First-principles data

formula & space group & system & method & remark & result & lab value \\
\hline
Rb6BaBi4Hf4O18 & P2/m & - & DFT-PBEsol & - & formation enthalpy -2.25 eV/atom & - \\
C49 titanium digermanide & - & - & DFT-PBEsol & - & total magnetic moment per atom 0.00 Bohr magnetons per atom & - \\
Cu$_5$La$_3$ & Pnma, #62 & - & DFT-r2SCAN & - & V/N 21.1 Å^3/atom & - \\
RuCoSr$_2$O$_6$ & P4/mbm, #127 & double counting: fixed, kelvin: 1200 & PBEsol+DMFT at 1200 K with a fixed double counting & - & magnetic-ion PDOS normalized to the total DOS at the poorer DMFT gap edge (0 when the gap is absent or determined by a wide band) 0.00 % & - \\
AlSc$_3$Mn$_2$O$_8$ & P4$_3$32, #212 & - & HSE06, on the structure from r2SCAN+U, of the electrons alone, at long wavelengths & - & refr. index 1.929; optical anisotropy Δn 0.000 & - \\
ThCr2Si2-type BaPd2As2 & I4/mmm & (103) surface & DFT-r2SCAN & - & surface energy σ 0.50 J m⁻² & - \\
Ta$_2$Zn$_2$NF$_{11}$ & Cmmm, #65 & - & DFT-HSE06 & - & calculated E$_g$ 4.93 eV & - \\
WTcIr2 & Ama2 & - & DFT-r2SCAN & - & G 213 GPa; E-modulus 534 GPa & - \\
Nd$_2$SiO$_5$ (neodymium monosilicate) & C2/c, #15 & - & DFT-r2SCAN & - & compression modulus 86 GPa & - \\
MoCa$_2$O$_4$ & Pbam, #55 & - & DFT-HSE06 & the magnetic order is undecided & total magnetic moment per atom 0.29 Bohr magnetons per atom & - \\
Ga$_6$Cu$_6$Ti & Immm, #71 & (1 0 1) surface & DFT-r2SCAN & on the TiCu2Ga2 side of (101), with the saddle 0.14 eV below the gas & activation barrier E$_a$ for dissociative adsorption of NH$_3$(g) calculated with the r2SCAN functional 0.00 eV & - \\
CaAg5BeAl5Te12 & C2 & - & HSEsol & - & V/N 29.9 Å^3/atom & - \\
Rb2Ni9In2Sn5 & P-3m1 & - & r2SCAN+rVV10 & - & formation enthalpy -0.17 eV/atom & - \\
Re$_4$VB$_3$ & I4/mcm, #140 & - & DFT-PBEsol & - & compression modulus 371 GPa & - \\
Zn2Sn2SbP3 & C2 & (001) surface & r2SCAN+rVV10 & - & surface energy σ 0.79 J m⁻² & - \\
hP16-tungsten triboride & P6$_3$/mmc, #194 & (30$\bar{3}$4) surface & DFT-r2SCAN & - & surface energy σ 3.15 J m⁻² & - \\
VBO$_4$ & C2/c, #15 & - & DFT-r2SCAN & - & formation enthalpy -2.48 eV/atom & - \\
Na5TaWSe8 & P-4 & - & r2SCAN+rVV10 & - & compression modulus 20 GPa & - \\
Sn$_2$PbGeTe$_4$ & R3m, #160 & - & r2SCAN+rVV10 & - & calculated E$_g$ 0.54 eV & - \\
Ir$_8$Ta & I4/mmm, #139 & (2 1 1) surface & DFT-r2SCAN & - & surface energy σ 2.93 J m⁻² & - \\
TaScC$_2$ & R$\bar{3}$m, #166 & - & DFT-r2SCAN & - & total magnetic moment per atom 0.00 Bohr magnetons per atom & - \\
Ba$_2$TiO$_4$ (barium orthotitanate) & P2$_1$/c, #14 & - & r2SCAN+U & - & density 5.14 g/cm^3; ΔE vs. competing phases -14 meV/atom & density = 5.3 g/cm³ (pycnometric) \\
cubic samarium oxide & - & ion: H, by: interstitial, directions: 3 & r2SCAN (on a learned potential's structures, which DFT didn't relax again where its forces were small, with any size correction from that potential's own relaxations) & - & 3D migration barrier of interstitial H 0.91 eV & - \\
TaHf$_2$Si$_2$ & P4/mbm, #127 & (2 1 0) surface & DFT-PBEsol & - & vacuum work function 4.15 eV & - \\